Computed values

Q: What does DFT-PBEsol give for GaAl3P2Sb2 [R3m, rhombohedral]?
A: The lowest q = 0 optical phonon frequency ν_opt (minus sign if imaginary) is 40.75 cm^-1.